Within PBEsol, Hf2TiMnAl3 (No. 183) (ε_[11-20] = -1%, uniaxial) is found to have a min. optical phonon freq. at Γ (imag. as negative) of 116.2 1/cm.